Calculated properties

HISS predicts that the (10-10) surface of CoAuCu4Sn6 (P-3m1) (10.6 Å film) has a computed band-gap energy of 0.00 eV.